First-principles data

## Pb₂NbIrO₆ in Fm3̄m, cubic
SevenNet-l3i5 (machine-learned potential) results
B$_{0}$: 200 GPa

## CuCo$_{5}$ in Cmmm
PET-OMat-S (machine-learned potential) results
B$_{0}$: 180 GPa

## Li$_{3}$AsO$_{4}$ in P-43n
SevenNet-0 (machine-learned potential) results
B$_{0}$: 62 GPa

## RbIrS2 in P-3m1
DFT (r2SCAN) results
B$_{0}$: 78 GPa

## MgZn$_{3}$Se$_{3}$Te in Imm2
PET-OMAD-S (machine-learned potential) results
B$_{0}$: 53 GPa

## 1T-SnSe$_{2}$
DFT-LDA results
remark: doubtful: it relaxed to a cell whose proportions differ from the given one's by over 8%
B$_{0}$: 47 GPa

## CaRu$_{2}$BGe$_{2}$ in P4/mmm
PET-OMAD-S (machine-learned potential) results
B$_{0}$: 140 GPa

## TiFe$_{4}$Al$_{8}$ in I4/mmm, at 5 GPa
MACE-MPA-0 (machine-learned potential) results
B$_{0}$: 153 GPa

## Sn5Si4C3 in Pm
PET-OMat-S (machine-learned potential) results
B$_{0}$: 69 GPa

## CaSn$_{2}$Te$_{3}$ in Immm
DFT (r2SCAN) results
B$_{0}$: 43 GPa

## Sr2NiSi3 in P-62m
PET-OMat-S (machine-learned potential) results
B$_{0}$: 53 GPa

## In2AlNAs2 in P-3m1
DFT (PBEsol) results
B$_{0}$: 95 GPa

## CaMg$_{2}$S$_{3}$ in C2/m
hybrid DFT (HSE06) results
B$_{0}$: 71 GPa

## IrPb in P6$_{3}$/mmc
PET-MAD-S 1.6 (machine-learned potential) results
B$_{0}$: 128 GPa

## wurtzite InP in P6$_{3}$mc
PET-OMat-S+D3(BJ) (machine-learned potential) results
B$_{0}$: 64 GPa
experimental value: InP (cubic, F-43m): bulk modulus 71 GPa

## NbRu$_{2}$Zn in Fm-3m
HSEsol results
B$_{0}$: 258 GPa